First-principles data

Crystal	Space group	Case	observed	Functional	Remark	Result
Ag on Pd(100), at 250 K and 0.2 ML/s	-	-	-	PBE barriers and bonds in kinetic Monte Carlo	-	log₁₀ of the island density N in cm⁻² 13.06; uncovered fraction of the seed surface after depositing 1 ML 15.6 %
CaLu2Cu3Si3	P-6m2	-	-	DFT (r2SCAN)	-	volume 18.2 Å3/atom
zinc-blende CuCl	-	-	band gap 3.4 eV (direct)	r2SCAN+rVV10	-	calculated smallest direct gap 0.95 eV
Sn₂Al₂Ba	#139	(105) facet	-	DFT (r2SCAN)	-	surface energy σ 0.47 J/m²
B₂S₂O₉	#5	scheme: MBD, parts: layers	-	HSE06+MBD (on r2SCAN+D4's structures)	-	HSE06+MBD exfoliation energy 10.5 meV Å⁻²
Si: the Si(001) surface with 1 B, 1 Ge and 1 Si added, structure 622a3e	-	-	-	DFT (r2SCAN)	-	ΔE vs. initial structure -0.05 eV
stack of Pt₃Sn on ruthenium on platinum (111) at 150 °C under a strain of −2%	-	-	-	RPBE harmonic vibrations	-	ν(M–CO) of atop CO 457 cm-1
CuCsO	#63	-	-	r2SCAN+rVV10	-	volumetric mass density 4.67 g/cm³; E_compound − E_competing phases -50 meV per atom; atomization energy per atom 3.68 eV atom⁻¹
NaBiS2	R-3m	-	-	DFT (r2SCAN)	-	magnetization M 0.00 Bohr magnetons per atom
VV⁰ defect in cubic SiC with one Sn atom in a back position and isotopic abundances of 3.25% for ¹³C and 0.5% for ²⁹Si	-	-	-	r2SCAN hyperfine tensors	-	nuclear spin memories per defect 0.495
TiNi₃S₅	#164	-	-	DFT (PBE)	-	magnetization M 0.00 Bohr magnetons per atom
InAs under +1.2% strain	-	-	-	golden rule with model ε(q) on k·p from HSE with spin-orbit coupling, exact exchange interpolated by composition	-	base-10 logarithm of the direct hole Auger coefficient -26.75 cm⁶/s
600 °C-grown GaAs + 40% GaP alloy (anion share 0.7, Be dopant at 10^18.7 atoms/cm³)	-	-	-	our DFT code (r2SCAN)	-	log₁₀ of the hole density in cm⁻³ 18.70; decimal logarithm of the compensation charge density in cm⁻³ 12.04; supersaturation Δμ -0.397 eV
Th₄CsAs₅	#166	-	-	DFT (PBE)	-	heat of formation -1.20 eV atom⁻¹
Ba center in Al₈Ga₂₈N₃₆	-	-	-	VASP (PBE+U)	-	defect level above the VBM 1.348 eV; DLTS T_max 677 K; luminescence photon energy 1.90 eV; C_n,rad 0.115 10⁻¹³ cm³/s
RuAl6	Cmcm	-	-	DFT (r2SCAN)	-	magnetization M 0.00 Bohr magnetons per atom
Cu₄CoLa	#65	-	-	DFT (r2SCAN)	-	magnetization M 0.00 Bohr magnetons per atom
SnPbRbTe₂Cl	#31	-	-	a search for surface states (r2SCAN)	-	calculated extent of unoccupied surface states into the band gap 0.00 eV; calculated extent of occupied surface states into the band gap 0.00 eV; calculated combined extension of occupied and unoccupied surface states into the gap 0.00 eV
ScLuLa₂O₆	#12	(112) facet	-	DFT (r2SCAN)	perhaps lowered by a distortion	surface energy σ 1.09 J/m²
layered α-AlLiO₂	-	-	-	evGW0	-	calculated E_gap 10.07 eV
Ba₂PCl	#166	-	-	hybrid DFT (HSE06)	-	calculated E_gap 1.83 eV
HfO₂:Nb,La with a 3-fold V_O beside both dopants (Δμ(O) = −3 eV)	-	-	-	VASP (PBEsol, Makov-Payne)	-	thermal ionisation energy of the first trapped electron 1.78 eV; first-electron relaxation energy 0.903 eV; U_eff 0.454 eV; BE 1.08 eV
Zr2CH	P3m1	-	-	DFT (r2SCAN)	-	volumetric mass density 6.14 g/cm³; E_compound − E_competing phases 24 meV per atom; atomization energy per atom 6.15 eV atom⁻¹; DOS at the Fermi level 0.45 per eV per atom
CAN-type SiO2 at 440 K and 8 bar	-	10% SF6 in N2, emptied to 0.02 bar	-	VASP (rev-vdW-DF2)	-	swing capacity 0.698 mmol/g